DFT results

Compound, Space group, System, Theory, Remark, Result
TiMoAl6, P4/mmm, -1.2% biaxial strain in the (001) plane, PET-OMAD-S (machine-learned potential), -, strain energy Es 4.123 meV per atom; mean in-plane stress (negative in compression) -3.629 GPa
Mo2NbS3Se3, -, "two-dimensional (2D) nanosheet, biaxial strain ε∥ = +2%", CHGNet 0.3.0 (machine-learned potential), -, strain energy Es 8.572 meV per atom; mean in-plane 2D stress (positive = tensile) 2.068 N/m
CoIr2Ru3, "P-3m1, No. 164", +1.5% [0001] uniaxial strain, PET-OMat-S (machine-learned potential), -, "strain energy Es 4.810 meV per atom; σ (uniaxial, tension positive) 7.395 GPa"
Si3Sb4, "P63/m, No. 176", +3% [1-100] uniaxial strain, GGA-PBEsol, -, "strain energy Es 3.192 meV per atom; σ (uniaxial, tension positive) 1.082 GPa"
B11 CuTi, -, ε_biax = -0.5% in the (100) plane, PET-OMat-S (machine-learned potential), -, strain energy Es 0.240 meV per atom; mean in-plane stress (negative in compression) -0.609 GPa
NbHfC2, "P4/mmm, No. 123", ε_biax = +0.8% in the (100) plane, PET-MAD-S 1.6 (machine-learned potential), -, strain energy Es 2.555 meV per atom; mean in-plane stress (negative in compression) 4.277 GPa
TaBaO3, "Pm-3m, No. 221", ε_biax = -1% in the (001) plane, PET-OMat-S (machine-learned potential), -, strain energy Es 3.341 meV per atom; mean in-plane stress (negative in compression) -3.878 GPa
SnZrPb2O6, "Amm2, No. 38", ε_biax = -1% in the (001) plane, MACE-MPA-0 (machine-learned potential), -, strain energy Es 1.692 meV per atom; mean in-plane stress (negative in compression) -1.800 GPa
Ge5Si9, "R3m, No. 160", ε_biax = -3% in the (0001) plane, GGA-PBEsol, -, strain energy Es 25.68 meV per atom; mean in-plane stress (negative in compression) -6.644 GPa
AlIn2N3, "Imm2, No. 44", -2.4% [001] uniaxial strain, SevenNet-l3i5+D3(BJ) (machine-learned potential), -, "strain energy Es 2.211 meV per atom; σ (uniaxial, tension positive) -2.099 GPa"
Zr2Se3S, "Cm, No. 8", ε_biax = +0.5% in the (100) plane, PBE+D3(BJ), -, strain energy Es 0.364 meV per atom; mean in-plane stress (negative in compression) 0.683 GPa
Al5InN5Sb, "P3m1, No. 156", ε_biax = +2% in the (0001) plane, MACE-MPA-0 (machine-learned potential), -, strain energy Es 6.586 meV per atom; mean in-plane stress (negative in compression) 3.634 GPa
colquiriite-type CrCaLiF6, -, "[1-100], [0001] shear strain component = +6.75%", PET-OMat-S+D3(BJ) (machine-learned potential), -, strain energy Es 8.321 meV per atom; shearing stress 3.115 GPa
NaLaTi2O6, P4/mmm, "+2% biaxial strain in the (110) plane, other dimensions held", PET-OMat-S+D3(BJ) (machine-learned potential), -, strain energy Es 12.19 meV per atom; mean in-plane stress (negative in compression) 7.955 GPa
TiBaO3, "Amm2, No. 38", ε_biax = +3% in the (001) plane, rigid-ion Morse (force field), doubtful, strain energy Es 23.39 meV per atom; mean in-plane stress (negative in compression) 9.290 GPa
ZrTa2C3, C2/m, +2.25% biaxial strain in the (001) plane, MACE-MPA-0 (machine-learned potential), -, strain energy Es 23.71 meV per atom; mean in-plane stress (negative in compression) 13.92 GPa
Ga2AlPAs2, Imm2, +1% biaxial strain in the (001) plane, PET-OMat-S (machine-learned potential), -, strain energy Es 1.542 meV per atom; mean in-plane stress (negative in compression) 1.074 GPa
Pd3Pt3GeSi2, "Amm2, No. 38", ε_biax = -1.2% in the (001) plane, PET-OMat-S (machine-learned potential), -, strain energy Es 1.043 meV per atom; mean in-plane stress (negative in compression) -0.941 GPa
Na3As-type Na3Sb, -, ε_biax = +1.5% in the (0001) plane, PET-OMAD-S (machine-learned potential), -, strain energy Es 2.116 meV per atom; mean in-plane stress (negative in compression) 0.758 GPa
PbCs2O3, "Cmcm, No. 63", ε_biax = +1% in the (001) plane, GGA-PBEsol, -, strain energy Es 0.932 meV per atom; mean in-plane stress (negative in compression) 0.833 GPa
TiCsICl2, "P4/mmm, No. 123", -1.5% [100] uniaxial strain, PET-OMat-S (machine-learned potential), -, "strain energy Es 0.475 meV per atom; σ (uniaxial, tension positive) -0.362 GPa"
layered alpha-AlLiO2, -, ε_biax = -0.5% in the (0001) plane, rigid-ion Morse (force field), -, strain energy Es 0.656 meV per atom; mean in-plane stress (negative in compression) -2.671 GPa
TiZr2HfO8, "Pm, No. 6", "[010], [100] shear strain component = +2.4%", GGA-PBE, -, strain energy Es 0.144 meV per atom; shearing stress 0.714 GPa
Rb3CsH4, "Pm-3m, No. 221", "+1.5% strain along [110], no Poisson relaxation", GGA-PBEsol, -, "strain energy Es 0.343 meV per atom; σ (uniaxial, tension positive) 0.329 GPa"